According to r2SCAN+rVV10, a gain peak (mostly the symmetric C-H stretch of CH3 bonded to Si) in the infrared difference spectrum (after less before, reacting groups only, field normal to the surface, 20 cm-1 line width) of the step O-H* + SiMe3(NMe2) → O-SiMe3* + HNMe2 on dried amorphous SiO2 with strained, exposed Si sites and 1.4 free OH/nm² (1.5 nm² supercell) (remark: such values missed their lab check in r2SCAN+rVV10; one small patch, and a learned potential made the glass; the product may have lower forms) has a wave number (harmonic) of 3014 cm-1.

At the r2SCAN meta-GGA level, a Zn atom (neighbours O at 1.87 and 1.91 Å; nearest metal In at 2.91 Å; 1.84 Å from the defect) at an O vacancy holding one H (charge 0; as H on metal; the missing O was bonded to 1 In and 2 Zn; nearest metals Zn at 1.8 Å, In at 1.9 Å, Zn at 2.1 Å, Zn at 2.5 Å and Zn at 3.2 Å) in low-density amorphous InGaZnO4 (5.24 g/cm³) (remark: a learned potential made the glass; this form is never the stable one in HSE06) shows a s-orbital spin population in the atom's PAW sphere of 0.044 electrons, an on-site p spin magnetisation within the PAW radius of 0.046 electrons and a d spin density integrated over the atom's PAW sphere of 0.010 electrons.